First-principles data

Crystal & Symmetry & Case & Functional & Remark & Φ [eV] \\
\hline
Al$_{3}$Ir & No. 194 & self-supporting film (orientation (0001), thickness 1.16 nm), 9-atomic-layer slab with two Al-terminated surfaces, each cleaved 1.32 Å above the underlying mixed Al–Ir layer & RPBE on rescaled r²SCAN geometries & this method missed its lab check on elements' work functions & 3.71 \\